## tetragonal H5Li2Pd2 (P4/mmm), spin-orbit: if heavy
linear response in r2SCAN results
electron-phonon coupling λ in r2SCAN, with any correction for spin-orbit coupling: 0.54

## trigonal PS2 (P-3m1), spin-orbit: if heavy
linear response in r2SCAN results
electron-phonon coupling λ in r2SCAN, with any correction for spin-orbit coupling: 0.93

## hexagonal AgCs3 (P63/mcm), spin-orbit: if heavy
linear response in r2SCAN results
electron-phonon coupling λ in r2SCAN, with any correction for spin-orbit coupling: 0.26

## cubic MoNb2OZr3 (Fd-3m), spin-orbit: if heavy
linear response in r2SCAN results
electron-phonon coupling λ in r2SCAN, with any correction for spin-orbit coupling: 0.48

## tetragonal NO5Sc8 (P4/mmm), spin-orbit: if heavy
linear response in r2SCAN results
electron-phonon coupling λ in r2SCAN, with any correction for spin-orbit coupling: 0.71

## ScZr2 (P6/mmm), spin-orbit: if heavy
linear response in r2SCAN results
electron-phonon coupling λ in r2SCAN, with any correction for spin-orbit coupling: 0.87

## tetragonal AlFe5Si4 (P4/mmm)
linear response in r2SCAN results
electron-phonon coupling λ in r2SCAN, with any correction for spin-orbit coupling: 0.07

## tetragonal Al2Zr3 (P42/mnm), spin-orbit: if heavy
linear response in r2SCAN results
electron-phonon coupling λ in r2SCAN, with any correction for spin-orbit coupling: 0.98

## tetragonal Cd2Ga2Ni3Pd (P4/mmm), spin-orbit: if heavy
linear response in r2SCAN results
electron-phonon coupling λ in r2SCAN, with any correction for spin-orbit coupling: 0.29

## hexagonal B2BeCo3Ti3 (P-62m), spin-orbit: if heavy
linear response in r2SCAN results
electron-phonon coupling λ in r2SCAN, with any correction for spin-orbit coupling: 0.29

## YNb5C6 (C2/m), spin-orbit: if heavy
linear response in r2SCAN results
electron-phonon coupling λ in r2SCAN, with any correction for spin-orbit coupling: 0.89

## cubic NbV2 (Fd-3m), spin-orbit: if heavy
linear response in r2SCAN results
electron-phonon coupling λ in r2SCAN, with any correction for spin-orbit coupling: 1.09

## CoBeB3 (Pmn21), spin-orbit: if heavy
linear response in r2SCAN results
electron-phonon coupling λ in r2SCAN, with any correction for spin-orbit coupling: 1.14

## hexagonal Al5SiY3 (P-62m), spin-orbit: if heavy
linear response in r2SCAN results
electron-phonon coupling λ in r2SCAN, with any correction for spin-orbit coupling: 0.32

## tetragonal N2NbZr4 (I4/mmm), spin-orbit: if heavy
linear response in r2SCAN results
electron-phonon coupling λ in r2SCAN, with any correction for spin-orbit coupling: 1.37

## tetragonal Al2NbTi (P4/mmm), spin-orbit: if heavy
linear response in r2SCAN results
electron-phonon coupling λ in r2SCAN, with any correction for spin-orbit coupling: 0.50

## tetragonal C5MoTi4 (I4/m), spin-orbit: if heavy
linear response in r2SCAN results
electron-phonon coupling λ in r2SCAN, with any correction for spin-orbit coupling: 0.66

## monoclinic N3Sc3Zr (Cm), spin-orbit: if heavy
linear response in r2SCAN results
electron-phonon coupling λ in r2SCAN, with any correction for spin-orbit coupling: 0.51

## MnP-type GePd
linear response in r2SCAN results
electron-phonon coupling λ in r2SCAN, with any correction for spin-orbit coupling: 0.32

## cubic Zn3Zr (Pm-3m), spin-orbit: if heavy
linear response in r2SCAN results
electron-phonon coupling λ in r2SCAN, with any correction for spin-orbit coupling: 0.61

## Sc2ZrC4 (P4/mmm), spin-orbit: if heavy
linear response in r2SCAN results
electron-phonon coupling λ in r2SCAN, with any correction for spin-orbit coupling: 0.41

## cubic Cu6Mg4P6Rh (Im-3m), spin-orbit: if heavy
linear response in r2SCAN results
electron-phonon coupling λ in r2SCAN, with any correction for spin-orbit coupling: 0.44

## orthorhombic AgNb3 (Cmmm), spin-orbit: if heavy
linear response in r2SCAN results
electron-phonon coupling λ in r2SCAN, with any correction for spin-orbit coupling: 0.49

## Sc3Nb4C3N4 (R-3m), spin-orbit: if heavy
linear response in r2SCAN results
electron-phonon coupling λ in r2SCAN, with any correction for spin-orbit coupling: 0.93